| crystal | symmetry | method | remark | formation energy [eV/atom] | experimental value |
|---|---|---|---|---|---|
| Ce2Li2O2TeS | No. 74 | r2SCAN meta-GGA | - | -2.55 | - |
| Sr3PbSn2O9 | No. 164 | SCAN | - | -2.28 | - |
| VBAsO | No. 129 | MS2 | doubtful: it includes the strain energy of another functional's geometry | -0.52 | - |
| CdSiO3 | No. 62 | optPBE-vdW | doubtful: it includes the strain energy of another functional's geometry | -2.00 | CdSiO3 (phase not stated): formation enthalpy -283.9 kcal/mol (298 K) |